Computed values

r²SCAN gives SrZn2WN4 (I-42m, #121) (remark: signs depend on the cell's orientation) an electrons' part of the Pockels coefficient (r63) of 2.21 pm/V and an electrons' part of the Pockels coefficient (r41) of 2.12 pm/V.
r²SCAN predicts that Zn2SiO5 (Imm2, #44) (remark: signs depend on the cell's orientation) has an electrons' part of the Pockels coefficient (r13) of 0.24 pm/V, an electrons' part of the Pockels coefficient (r42) of -0.20 pm/V, an electrons' part of the Pockels coefficient (r33) of 0.11 pm/V, an electrons' part of the Pockels coefficient (r51) of 0.27 pm/V and an electrons' part of the Pockels coefficient (r23) of -0.20 pm/V.
r²SCAN predicts that Zr2TiNi4Sb4 (I-42m, #121) (remark: signs depend on the cell's orientation) has an electrons' part of the Pockels coefficient (r41) of 1.24 pm/V and an electrons' part of the Pockels coefficient (r63) of 1.21 pm/V.
r²SCAN gives ZnO (P63mc, #186) (remark: signs depend on the cell's orientation) an electrons' part of the Pockels coefficient (r33) of 4.81 pm/V, an electrons' part of the Pockels coefficient (r13) of -2.21 pm/V and an electrons' part of the Pockels coefficient (r51) of -2.20 pm/V.
r²SCAN predicts that In(NO3)3 (Cc) (remark: signs depend on the cell's orientation) has an electrons' part of the Pockels coefficient (r33) of 2.00 pm/V, an electrons' part of the Pockels coefficient (r42) of 0.29 pm/V, an electrons' part of the Pockels coefficient (r23) of 0.30 pm/V, an electrons' part of the Pockels coefficient (r11) of -0.55 pm/V, an electrons' part of the Pockels coefficient (r62) of 0.70 pm/V and an electrons' part of the Pockels coefficient (r21) of 0.69 pm/V.
r²SCAN gives RbCa(CO3)F (P-62m, #189) (remark: signs depend on the cell's orientation) an electrons' part of the Pockels coefficient (r11) of -0.79 pm/V.
r²SCAN gives ordered In0.5Al0.5N (Pmc21, #26) (remark: signs depend on the cell's orientation) an electrons' part of the Pockels coefficient (r13) of 0.58 pm/V, an electrons' part of the Pockels coefficient (r33) of 0.28 pm/V, an electrons' part of the Pockels coefficient (r51) of 0.56 pm/V, an electrons' part of the Pockels coefficient (r23) of -0.33 pm/V and an electrons' part of the Pockels coefficient (r42) of -0.32 pm/V.
r²SCAN and r²SCAN+rVV10 gives ordered GeSe1.5S0.5 (Cm, #8) (remark: signs depend on the cell's orientation) an electrons' part of the Pockels coefficient (r33) of -0.75 pm/V, an electrons' part of the Pockels coefficient (r11) of 0.78 pm/V, an electrons' part of the Pockels coefficient (r42) of 0.27 pm/V, an electrons' part of the Pockels coefficient (r31) of 0.20 pm/V, an electrons' part of the Pockels coefficient (r23) of 0.17 pm/V and an electrons' part of the Pockels coefficient (r51) of 0.00 pm/V.
r²SCAN and r²SCAN+rVV10 gives AgAuAl2Te4 (I-42m, #121) (remark: signs depend on the cell's orientation) an electrons' part of the Pockels coefficient (r41) of 2.86 pm/V and an electrons' part of the Pockels coefficient (r63) of 3.07 pm/V.
r²SCAN gives Sr-hardystonite (Sr2ZnSi2O7) (remark: signs depend on the cell's orientation) an electrons' part of the Pockels coefficient (r41) of 0.08 pm/V and an electrons' part of the Pockels coefficient (r63) of 0.08 pm/V.
r²SCAN gives La2ZnTi2O8 (P-4m2, #115) (remark: signs depend on the cell's orientation) an electrons' part of the Pockels coefficient (r13) of -0.12 pm/V and an electrons' part of the Pockels coefficient (r51) of -0.12 pm/V.
r²SCAN and r²SCAN+rVV10 gives Hf(H2PO4)(PO4)·2H2O (P21) (remark: signs depend on the cell's orientation) an electrons' part of the Pockels coefficient (r43) of 0.04 pm/V, an electrons' part of the Pockels coefficient (r22) of 0.18 pm/V, an electrons' part of the Pockels coefficient (r52) of 0.01 pm/V, an electrons' part of the Pockels coefficient (r12) of -0.08 pm/V, an electrons' part of the Pockels coefficient (r32) of 0.04 pm/V and an electrons' part of the Pockels coefficient (r61) of -0.08 pm/V.
r²SCAN and r²SCAN+rVV10 gives Na3Sr3GaP4 (P63mc, #186) (remark: signs depend on the cell's orientation) an electrons' part of the Pockels coefficient (r33) of -1.62 pm/V, an electrons' part of the Pockels coefficient (r13) of 1.24 pm/V and an electrons' part of the Pockels coefficient (r51) of 1.14 pm/V.
r²SCAN predicts that Ag2ZnSiO4 (I-4, #82) (remark: signs depend on the cell's orientation) has an electrons' part of the Pockels coefficient (r63) of 3.90 pm/V, an electrons' part of the Pockels coefficient (r41) of 4.07 pm/V, an electrons' part of the Pockels coefficient (r13) of 0.07 pm/V and an electrons' part of the Pockels coefficient (r51) of 0.07 pm/V.
r²SCAN gives BiB3O6 (Pca21) (remark: signs depend on the cell's orientation) an electrons' part of the Pockels coefficient (r33) of 0.22 pm/V, an electrons' part of the Pockels coefficient (r13) of -0.61 pm/V, an electrons' part of the Pockels coefficient (r23) of -0.45 pm/V, an electrons' part of the Pockels coefficient (r51) of -0.58 pm/V and an electrons' part of the Pockels coefficient (r42) of -0.43 pm/V.
r²SCAN gives Cd2SnSiP4 (I-4, #82) (remark: signs depend on the cell's orientation) an electrons' part of the Pockels coefficient (r41) of -3.69 pm/V, an electrons' part of the Pockels coefficient (r63) of -3.70 pm/V, an electrons' part of the Pockels coefficient (r51) of 0.94 pm/V and an electrons' part of the Pockels coefficient (r13) of 0.94 pm/V.
r²SCAN and r²SCAN+rVV10 predicts that Tl3SbS3 (R3m, #160) (remark: signs depend on the cell's orientation) has an electrons' part of the Pockels coefficient (r51) of 0.45 pm/V, an electrons' part of the Pockels coefficient (r33) of -1.78 pm/V, an electrons' part of the Pockels coefficient (r13) of 0.39 pm/V and an electrons' part of the Pockels coefficient (r22) of 0.42 pm/V.
r²SCAN predicts that Be2SnGeP4 (I-4, #82) (remark: signs depend on the cell's orientation) has an electrons' part of the Pockels coefficient (r63) of -1.29 pm/V, an electrons' part of the Pockels coefficient (r41) of -1.34 pm/V, an electrons' part of the Pockels coefficient (r51) of 0.23 pm/V and an electrons' part of the Pockels coefficient (r13) of 0.23 pm/V.
r²SCAN and r²SCAN+rVV10 predicts that BSeF (R3m, #160) (remark: signs depend on the cell's orientation) has an electrons' part of the Pockels coefficient (r51) of 0.69 pm/V, an electrons' part of the Pockels coefficient (r33) of 1.56 pm/V, an electrons' part of the Pockels coefficient (r22) of 0.00 pm/V and an electrons' part of the Pockels coefficient (r13) of 0.33 pm/V.
r²SCAN predicts that Y2MgS4 (Cmc21, #36) (remark: signs depend on the cell's orientation) has an electrons' part of the Pockels coefficient (r13) of -0.69 pm/V, an electrons' part of the Pockels coefficient (r33) of 0.18 pm/V, an electrons' part of the Pockels coefficient (r51) of -0.73 pm/V, an electrons' part of the Pockels coefficient (r42) of 0.13 pm/V and an electrons' part of the Pockels coefficient (r23) of 0.13 pm/V.
r²SCAN and r²SCAN+rVV10 gives CuBe2GaTe4 (I-42m) (remark: signs depend on the cell's orientation) an electrons' part of the Pockels coefficient (r63) of -2.00 pm/V and an electrons' part of the Pockels coefficient (r41) of -2.00 pm/V.
r²SCAN and r²SCAN+rVV10 gives ZnInAlSe4 (I-4, #82) (remark: signs depend on the cell's orientation) an electrons' part of the Pockels coefficient (r63) of -2.69 pm/V, an electrons' part of the Pockels coefficient (r41) of -2.72 pm/V, an electrons' part of the Pockels coefficient (r51) of 0.46 pm/V and an electrons' part of the Pockels coefficient (r13) of 0.46 pm/V.
r²SCAN gives AgB3O5 (Pna21) (remark: signs depend on the cell's orientation) an electrons' part of the Pockels coefficient (r51) of 0.55 pm/V, an electrons' part of the Pockels coefficient (r13) of 0.52 pm/V, an electrons' part of the Pockels coefficient (r33) of 0.38 pm/V, an electrons' part of the Pockels coefficient (r42) of -0.28 pm/V and an electrons' part of the Pockels coefficient (r23) of -0.26 pm/V.
r²SCAN gives KYSiS4 (P21, #4) (remark: signs depend on the cell's orientation) an electrons' part of the Pockels coefficient (r22) of -0.95 pm/V, an electrons' part of the Pockels coefficient (r32) of 0.52 pm/V, an electrons' part of the Pockels coefficient (r52) of -0.11 pm/V, an electrons' part of the Pockels coefficient (r12) of 0.27 pm/V, an electrons' part of the Pockels coefficient (r43) of 0.42 pm/V and an electrons' part of the Pockels coefficient (r61) of 0.29 pm/V.
r²SCAN gives Ag2CdSiSe2S2 (C2, #5) (remark: signs depend on the cell's orientation) an electrons' part of the Pockels coefficient (r43) of 1.09 pm/V, an electrons' part of the Pockels coefficient (r32) of 1.04 pm/V, an electrons' part of the Pockels coefficient (r52) of 0.90 pm/V, an electrons' part of the Pockels coefficient (r63) of 0.91 pm/V, an electrons' part of the Pockels coefficient (r12) of -0.14 pm/V and an electrons' part of the Pockels coefficient (r41) of 0.93 pm/V.
r²SCAN predicts that MgZnSeS (P3m1, #156) (remark: signs depend on the cell's orientation) has an electrons' part of the Pockels coefficient (r22) of 0.95 pm/V, an electrons' part of the Pockels coefficient (r13) of 0.53 pm/V, an electrons' part of the Pockels coefficient (r51) of 0.53 pm/V and an electrons' part of the Pockels coefficient (r33) of -0.64 pm/V.
r²SCAN gives cubic ZrOS (remark: signs depend on the cell's orientation) an electrons' part of the Pockels coefficient (r41) of -1.90 pm/V.
r²SCAN and r²SCAN+rVV10 gives Bi3AsS6 (Cmc21, #36) (remark: signs depend on the cell's orientation) an electrons' part of the Pockels coefficient (r33) of 3.66 pm/V, an electrons' part of the Pockels coefficient (r13) of -1.71 pm/V, an electrons' part of the Pockels coefficient (r42) of 0.45 pm/V, an electrons' part of the Pockels coefficient (r51) of -1.52 pm/V and an electrons' part of the Pockels coefficient (r23) of 0.50 pm/V.
r²SCAN predicts that LuY7O12 (I212121, #24) (remark: signs depend on the cell's orientation) has an electrons' part of the Pockels coefficient (r52) of -0.04 pm/V, an electrons' part of the Pockels coefficient (r63) of -0.04 pm/V and an electrons' part of the Pockels coefficient (r41) of -0.04 pm/V.
r²SCAN predicts that ZnZrNb2O8 (P2) (remark: signs depend on the cell's orientation) has an electrons' part of the Pockels coefficient (r43) of -0.04 pm/V, an electrons' part of the Pockels coefficient (r63) of 0.03 pm/V, an electrons' part of the Pockels coefficient (r22) of 0.35 pm/V, an electrons' part of the Pockels coefficient (r61) of -0.25 pm/V, an electrons' part of the Pockels coefficient (r41) of 0.03 pm/V and an electrons' part of the Pockels coefficient (r12) of -0.22 pm/V.
r²SCAN and r²SCAN+rVV10 gives Ba4Bi2O (I4mm) (remark: signs depend on the cell's orientation) an electrons' part of the Pockels coefficient (r33) of -2.76 pm/V, an electrons' part of the Pockels coefficient (r51) of 1.26 pm/V and an electrons' part of the Pockels coefficient (r13) of 1.18 pm/V.
r²SCAN predicts that ordered Ga0.5Al0.5P (R3m, #160) (remark: signs depend on the cell's orientation) has an electrons' part of the Pockels coefficient (r33) of -1.63 pm/V, an electrons' part of the Pockels coefficient (r22) of 1.38 pm/V, an electrons' part of the Pockels coefficient (r13) of 0.96 pm/V and an electrons' part of the Pockels coefficient (r51) of 0.97 pm/V.